DFT results

transition-state theory on rev-vdW-DF2//r2SCAN+rVV10 gives the reaction [C4H9O3P]H* + Hf(NMe2)4 → [C4H9O3P]Hf(NMe2)3* + HNMe2 (Hf(NMe2)4 = tetrakis(dimethylamido)hafnium) at a full inhibitor layer of butylphosphonic acid (bound by BuPO3H2 + OH* → PC4H10O3* + H2O; 3.3 per nm²), less one molecule per cell, on amorphous HfO2 with 6.7 OH/nm² (A = 1.19 nm², P = 10 Pa) (remark: not checked against measurements; from a constrained structure, not a true saddle; one patch of a glass that a learned potential made; the top may be a constrained point on the way into the layer; the true top may be higher; with estimated vibrations) a log10 of the site-normalized net reaction rate in s⁻¹ at 150 °C, with competing channels neglected of -3.2, a log10 of the site-normalized net reaction rate in s⁻¹ at 250 °C, with competing channels neglected of -3.8 and a log10 of the site-normalized net reaction rate in s⁻¹ at 350 °C, with competing channels neglected of -4.3.

transition-state theory on HSE06-D3(BJ)//r2SCAN+rVV10 predicts that the reaction C3H7Cl2OSi* + H2 → C3H8Cl2OSi + H* at a full inhibitor layer of trichloro(propyl)silane (bound by Si(nPr)Cl3 + H* → SiC3H7Cl2* + HCl; 2.7 per nm²) on amorphous Al2O3 with 7.2 OH per nm² (1.11 nm² cell, gas at 10 Pa) (remark: r2SCAN+rVV10 missed its lab check on layers' densities and losses; one patch of a glass that a learned potential made; the loss may only thin the layer; the slab has a lower form; with estimated vibrations) has a log10 of the site-normalized net reaction rate in s⁻¹ at 150 °C, with competing channels neglected of -23.3, a log10 of the site-normalized net reaction rate in s⁻¹ at 250 °C, with competing channels neglected of -18.5, a log10 of the site-normalized net reaction rate in s⁻¹ at 350 °C, with competing channels neglected of -15.2 and a log10 of the site-normalized net reaction rate in s⁻¹ at 450 °C, with competing channels neglected of -12.9.

transition-state theory on HSE06-D3(BJ)//r2SCAN+rVV10 gives the reaction Ru(tmm)(CO)3 → Ru(tmm)(CO)2* + CO (Ru(tmm)(CO)3 = tricarbonyl(trimethylenemethane)ruthenium) at a full inhibitor layer of acetylacetone (enol) (bound by Hacac + NH2* → C5H7O2* + NH3; 3.4 per nm²), less one molecule per cell, on amorphous Si3N4 with 4.3 NH2 and 4.3 NH per nm² (1.16 nm² cell, gas at 10 Pa) (remark: not checked against measurements; from a constrained structure, not a true saddle; its edge-sharing tetrahedra may be unusually reactive; one patch of a glass that a learned potential made; the slab has a lower form; with estimated vibrations) a log10 of the site-normalized net reaction rate in s⁻¹ at 150 °C, with competing channels neglected of -17.5, a log10 of the site-normalized net reaction rate in s⁻¹ at 250 °C, with competing channels neglected of -14.2 and a log10 of the site-normalized net reaction rate in s⁻¹ at 350 °C, with competing channels neglected of -11.9.

transition-state theory on rev-vdW-DF2//r2SCAN+rVV10 gives the reaction O-H* + HfCp2Me2 → O-Hf(C5H5)Me2* + CpH (HfCp2Me2 = bis(cyclopentadienyl)dimethylhafnium) on amorphous SiO2 with 4.1 OH/nm² (A = 1.45 nm², P = 10 Pa) (remark: this method missed its lab check on sticking probabilities; one patch of a glass that a learned potential made; the saddle may be that of another motion; the slab has a lower form; with estimated vibrations) a log10 of the site-normalized net reaction rate in s⁻¹ at 150 °C, with competing channels neglected of -8.1, a log10 of the site-normalized net reaction rate in s⁻¹ at 250 °C, with competing channels neglected of -6.9, a log10 of the site-normalized net reaction rate in s⁻¹ at 350 °C, with competing channels neglected of -6.1 and a log10 of the site-normalized net reaction rate in s⁻¹ at 450 °C, with competing channels neglected of -5.5.

transition-state theory on r2SCAN+rVV10 predicts that the reaction [C5H7O2]* + MoCl5 → Cl* + [C5H7O2]MoCl4* at a full inhibitor layer of acetylacetone (enol) (bound by Hacac → C5H7O2* + ½ H2; 2.5 per nm²) on bare Ru(0001) (1.57 nm² cell, gas at 10 Pa) (remark: not checked against measurements; from a constrained structure, not a true saddle; the adsorbed precursor is ionized, so this holds only at about one per cell; the product can fall back, so it assumes a further step that takes 1 s; the top may be a constrained point on the way into the layer; with estimated vibrations) has a log10 of the site-normalized net reaction rate in s⁻¹ at 250 °C, with competing channels neglected of 4.1, a log10 of the site-normalized net reaction rate in s⁻¹ at 400 °C, with competing channels neglected of 4.1 and a log10 of the site-normalized net reaction rate in s⁻¹ at 550 °C, with competing channels neglected of 3.3.

transition-state theory on r2SCAN+rVV10 predicts that the reaction Mo(CO)6 → Mo(CO)5* + CO* at a full inhibitor layer of butylphosphonic acid (bound by BuPO3H2 → PC4H10O3* + ½ H2; 5.4 per nm²) on bare W(110) (1.48 nm² cell, gas at 10 Pa) (remark: not checked against measurements; a structure isn't fully relaxed; an inhibitor lifts off the surface, over an unknown barrier; from a constrained structure, not a true saddle; includes a rearrangement of the surface; the final products' energy is unknown; the inhibitors move aside, over an unknown barrier; with estimated vibrations) has a log10 of the site-normalized net reaction rate in s⁻¹ at 150 °C, with competing channels neglected of -60.5, a log10 of the site-normalized net reaction rate in s⁻¹ at 250 °C, with competing channels neglected of -49.5 and a log10 of the site-normalized net reaction rate in s⁻¹ at 350 °C, with competing channels neglected of -41.9.

transition-state theory on rev-vdW-DF2//r2SCAN+rVV10 predicts that the reaction [C5H7O2]* + MoCp2H2 → H* + [C5H7O2]MoH(C5H5)2* (MoCp2H2 = bis(cyclopentadienyl)dihydridomolybdenum) at a full inhibitor layer of acetylacetone (enol) (bound by Hacac → C5H7O2* + ½ H2; 3.3 per nm²), less one molecule per cell, on bare Mo(110) surface (A = 1.54 nm², P = 10 Pa) (remark: not checked against measurements; from a constrained structure, not a true saddle; the final products' energy is unknown; with estimated vibrations) has a log10 of the site-normalized net reaction rate in s⁻¹ at 150 °C, with competing channels neglected of -52.3, a log10 of the site-normalized net reaction rate in s⁻¹ at 250 °C, with competing channels neglected of -42.5 and a log10 of the site-normalized net reaction rate in s⁻¹ at 350 °C, with competing channels neglected of -35.9.

transition-state theory on optB88-vdW//r2SCAN+rVV10 predicts that the reaction OH* + aniline → NHPh* + H2O on TiN(111), with a full layer of O in the places of the next N, and H on one O in three (0.93 nm² cell, gas at 10 Pa) (remark: r2SCAN+rVV10 missed its lab check on sticking probabilities) has a log10 of the site-normalized net reaction rate in s⁻¹ at 150 °C, with competing channels neglected of -29.9, a log10 of the site-normalized net reaction rate in s⁻¹ at 250 °C, with competing channels neglected of -24.3, a log10 of the site-normalized net reaction rate in s⁻¹ at 350 °C, with competing channels neglected of -20.6 and a log10 of the site-normalized net reaction rate in s⁻¹ at 450 °C, with competing channels neglected of -17.8.

transition-state theory on r2SCAN+rVV10 predicts that the reaction C2H5O* → C2H4O + H* at a full inhibitor layer of ethanol (bound by EtOH → C2H5O* + ½ H2; 4.2 per nm²) on bare Pt(111) (1.67 nm² cell) (remark: this method missed its lab check on layers' densities and losses; other bonds change too; the loss may only thin the layer) has a log10 of the site-normalized net reaction rate in s⁻¹ at 150 °C, with competing channels neglected of 1.9, a log10 of the site-normalized net reaction rate in s⁻¹ at 250 °C, with competing channels neglected of 4.9, a log10 of the site-normalized net reaction rate in s⁻¹ at 350 °C, with competing channels neglected of 6.7 and a log10 of the site-normalized net reaction rate in s⁻¹ at 450 °C, with competing channels neglected of 7.7.

transition-state theory on optB88-vdW//r2SCAN+rVV10 predicts that the reaction Hf(NO3)4 → HfN4O12* (with its ring open) at a full inhibitor layer of acetic acid (bound by AcOH → C2H3O2* + ½ H2; 6.7 per nm²) on bare Cu(111) surface (A = 1.48 nm², P = 10 Pa) (remark: not checked against measurements; an unconfirmed saddle; the inhibitors move aside, over an unknown barrier; the product can fall back, so it assumes a further step that takes 1 s; with estimated vibrations) has a log10 of the site-normalized net reaction rate in s⁻¹ at 150 °C, with competing channels neglected of -4.6, a log10 of the site-normalized net reaction rate in s⁻¹ at 250 °C, with competing channels neglected of -4.4 and a log10 of the site-normalized net reaction rate in s⁻¹ at 350 °C, with competing channels neglected of -5.7.

transition-state theory on rev-vdW-DF2//r2SCAN+rVV10 predicts that the reaction Si-H* + SiHCl3 → Si-Cl* + SiH2Cl2 on H-terminated Si(110) (one H per top-layer Si atom) (A = 1.25 nm², P = 10 Pa) (remark: this method missed its lab check on sticking probabilities) has a log10 of the site-normalized net reaction rate in s⁻¹ at 150 °C, with competing channels neglected of -18.6, a log10 of the site-normalized net reaction rate in s⁻¹ at 250 °C, with competing channels neglected of -15.0, a log10 of the site-normalized net reaction rate in s⁻¹ at 350 °C, with competing channels neglected of -12.6 and a log10 of the site-normalized net reaction rate in s⁻¹ at 450 °C, with competing channels neglected of -10.8.

transition-state theory on rev-vdW-DF2//r2SCAN+rVV10 gives the reaction Ru(tmm)(CO)3 → C7H5O3Ru* + H* (by C-H scission; Ru(tmm)(CO)3 = tricarbonyl(trimethylenemethane)ruthenium) at a full inhibitor layer of acetylacetone (enol) (bound by Hacac → C5H7O2* + ½ H2; 2.7 per nm²), less one molecule per cell, on bare Co(0001) surface (A = 1.47 nm², P = 10 Pa) (remark: not checked against measurements; an unconfirmed saddle; assumes that the H is carried off; no path to this product was searched; the inhibitors move aside, over an unknown barrier; with estimated vibrations) a log10 of the site-normalized net reaction rate in s⁻¹ at 150 °C, with competing channels neglected of 4.0, a log10 of the site-normalized net reaction rate in s⁻¹ at 250 °C, with competing channels neglected of 4.2 and a log10 of the site-normalized net reaction rate in s⁻¹ at 350 °C, with competing channels neglected of 4.1.

transition-state theory on HSE06-D3(BJ)//r2SCAN+rVV10 predicts that the reaction O-H* + SiMe3(NMe2) → O-SiMe3* + HNMe2 (SiMe3(NMe2) = (dimethylamino)trimethylsilane) on OH-covered Cu2O(100) (5.6 bridging OH per nm²), a model for native Cu oxide (A = 1.43 nm², P = 10 Pa) (remark: r2SCAN+rVV10 missed its lab check on sticking probabilities) has a log10 of the site-normalized net reaction rate in s⁻¹ at 150 °C, with competing channels neglected of -1.4, a log10 of the site-normalized net reaction rate in s⁻¹ at 250 °C, with competing channels neglected of -1.5, a log10 of the site-normalized net reaction rate in s⁻¹ at 350 °C, with competing channels neglected of -1.5 and a log10 of the site-normalized net reaction rate in s⁻¹ at 450 °C, with competing channels neglected of -1.5.